Calculated properties

Rb3SbF6 in R3, #146 (biaxial ε∥ = +2%, (0001) plane) was studied in SevenNet-l3i5 (machine-learned potential), where its E_strained − E_unstrained equals 2.777 meV/atom and its average in-plane normal stress (+ tensile, − compressive) equals 1.003 GPa. Hf3TiFe8 in R3m (-1.5% biaxial strain in the (10-10) plane) was studied in PET-OMat-S (machine-learned potential), where its E_strained − E_unstrained equals 4.395 meV/atom and its average in-plane normal stress (+ tensile, − compressive) equals -3.462 GPa. Cs2Rb2KCuSb2 in R-3m, #166 (under biaxial strain of +2% in the (10-10) plane, other dimensions fixed) was studied in MACE-MPA-0 (machine-learned potential), where its E_strained − E_unstrained equals 3.380 meV/atom and its average in-plane normal stress (+ tensile, − compressive) equals 0.610 GPa. Within DFT-PBEsol, CoPt3Al12 in P4/mmm (-2.25% biaxial strain in the (001) plane) (remark: doubtful) is found to have an E_strained − E_unstrained of 13.74 meV/atom. InGaP2 in P3m1, #156 (under biaxial strain of +3% in the (0001) plane, other dimensions fixed) was studied in DFT-PBEsol, where its E_strained − E_unstrained equals 20.36 meV/atom and its average in-plane normal stress (+ tensile, − compressive) equals 4.582 GPa. tetragonal BaWO4 (biaxial ε∥ = +2%, (100) plane) was studied in DFT-PBEsol, where its E_strained − E_unstrained equals 2.484 meV/atom and its average in-plane normal stress (+ tensile, − compressive) equals 1.447 GPa. VRh in Cmmm (-2.25% uniaxial strain along [010]) was studied in MACE-MPA-0 (machine-learned potential), where its E_strained − E_unstrained equals 4.752 meV/atom and its uniaxial stress (+ tensile, − compressive) equals -4.976 GPa. Pb2Sn2SeS3 in Cmmm, #65 (uniaxial strain ε = +1% along [001]) was studied in r2SCAN+rVV10+SOC, where its E_strained − E_unstrained equals 0.514 meV/atom and its uniaxial stress (+ tensile, − compressive) equals 0.595 GPa. Within MACE-MPA-0+D3(BJ) (machine-learned potential), RbKCdO2 in I4mm, #107 (biaxial ε∥ = -1.5%, (001) plane) is found to have an E_strained − E_unstrained of 1.534 meV/atom and an average in-plane normal stress (+ tensile, − compressive) of -0.719 GPa. Within PET-OMAD-S (machine-learned potential), Ca2Fe2Pb2C in C2/m, #12 (biaxial ε∥ = -1.5%, (001) plane) is found to have an E_strained − E_unstrained of 1.822 meV/atom and an average in-plane normal stress (+ tensile, − compressive) of -0.954 GPa. K2CeAg2S4 in C2/m, #12 (uniaxial strain ε = -1.5% along [001]) was studied in PET-OMat-S+D3(BJ) (machine-learned potential), where its E_strained − E_unstrained equals 0.845 meV/atom and its uniaxial stress (+ tensile, − compressive) equals -0.771 GPa. C13H11Br2N2Sb in Cm, #8 (biaxial ε∥ = +1%, (001) plane) was studied in PET-MAD-S 1.6 (machine-learned potential), where its E_strained − E_unstrained equals 0.085 meV/atom and its average in-plane normal stress (+ tensile, − compressive) equals 0.102 GPa. Hg3Zn3SSe5 in P3m1 (+3.6% biaxial strain in the (0001) plane, other dimensions held) was studied in DFT-PBEsol, where its E_strained − E_unstrained equals 21.91 meV/atom and its average in-plane normal stress (+ tensile, − compressive) equals 3.878 GPa. Hg2Zn2S3Te in R3m, #160 (biaxial ε∥ = +1%, (11-20) plane) was studied in DFT-r2SCAN, where its E_strained − E_unstrained equals 1.210 meV/atom and its average in-plane normal stress (+ tensile, − compressive) equals 0.890 GPa. NbMo2CrN2 in P4mm, #99 (under biaxial strain of +3% in the (001) plane, other dimensions fixed) was studied in SevenNet-0 (machine-learned potential), where its E_strained − E_unstrained equals 38.97 meV/atom and its average in-plane normal stress (+ tensile, − compressive) equals 15.88 GPa. Within DFT-r2SCAN, TiPt5P in P4/mmm (+2% biaxial strain in the (001) plane) (remark: doubtful) is found to have an E_strained − E_unstrained of 11.70 meV/atom.